Computed values

GGA-PBEsol gives an I atom occupying a Cl lattice site in a sheet of TlOCl (thallium oxychloride) (1-in-8 replacement) (remark: doubtful) an electron affinity (EA) of 6.0 eV.